Calculated properties

We ran HSE06 on Ga2IrSc (P21/m) and found that its DOS within ~0.4 eV of EF is 0.441 states/eV per atom. When the (101) Co2RhSc3 surface (P4/mmm) (d_slab = 8.9 Å) is calculated with HSE06, the maximum site-projected spin moment is 1.632 μ_B. We ran r²SCAN on a neutral molybdenum-site vacancy (v_Mo) (site 2 of 6) in HfMo14V (Cmmm) (32-site supercell) and found that its DOS within ~0.4 eV of EF is 0.642 states/eV per atom. When Nb substituting for Sn in CoSn2 (I4/mcm) (1 in 16) is calculated with r²SCAN, the DOS within ~0.4 eV of EF is 0.528 states/eV per atom. We ran PET-OMat-S (machine-learned potential) on Li2BaCaBi2 (C2/m) and found that its Hill shear modulus is 22.96 GPa, its Hill Young's modulus EH is 54.37 GPa, its Poisson's ratio from the Hill-averaged bulk and shear moduli is 0.184, its isotropic aggregate VP is 3.241 km/s, its S-wave velocity of the polycrystalline material is 2.017 km/s and its θD from the mean sound velocity is 213.3 K. We ran GGA-PBEsol on Ag6Ga5Zn (C2/m) (remark: without LO-TO splitting) and found that its ω_max(Γ) is 182 1/cm. When a (010) film of HfIn2 (about 14 Å thick, with Al for the outermost In) is calculated with HISS, the computed band gap is 0.0 eV. When the (100) MgO6Zn5 surface (C2/m) (d_slab = 6.4 Å) is calculated with MACE-MPA-0 (machine-learned potential), the surface formation energy is 0.7 J m-2. We ran PET-OMat-S (machine-learned potential) on CuSi4Zr2 (Cmcm) and found that its atomic volume is 16 Å³ per atom. We ran PET-OMat-S (machine-learned potential) on a neutral rhodium-site vacancy (VRh) in AuHf4Rh (P4/mmm) (24-atom host supercell, chemical potentials taken from the elemental phases) and found that its E_f is 2.5 eV. When a neutral In vacancy (site 4 of 4) in Mg2In9Sn (P4/mmm) (24-atom cell) is calculated with LDA, the DOS within ~0.4 eV of EF is 0.458 states/eV per atom. We ran r²SCAN on a neutral rhodium-site vacancy (VRh) (5-fold site) in BaGe4Rh6 (P-6m2) (33-site supercell) and found that its DOS within ~0.4 eV of EF is 0.389 states/eV per atom. When barium thioaluminate (P4/nbm) is calculated with r²SCAN, the atomic volume is 26 Å³ per atom. When hafnium on the tungsten site (HfW) in Co2CrW (P4/mmm) (1 out of 8) is calculated with r²SCAN-L (remark: doubtful: it includes the strain energy of another functional's geometry), the substitution energy is -0.1 eV. When Na2Cu2ZrS4 (C2/m) is calculated with GGA-PBEsol, the ΔHf is -1.1 eV per atom. When tungsten on the vanadium site (W_V) in trivanadium tetrasulfide (P63/m) (1 out of 12) is calculated with r²SCAN, the length of lattice vector a is 9.126 Å, the lattice constant c is 3.218 Å, the average nearest-neighbor distance at the 8-coordinate dopant site is 2.499 Å and the ΔV/V (per-atom volumes) is 0.981 %.